Computed values

monoclinic Co5Ni2(001) surface in C2/m, 16.2 Å film by EAM (force field) => specific surface energy 3.12 J/m^2
cubic CaLu2O4 in Fd-3m, neutral O monovacancy, 28-atom cell by DFT (r2SCAN) => average outward relaxation of the first-neighbor shell around the defect 0.042 Å, displacement d_max of the most displaced host atom 0.052 Å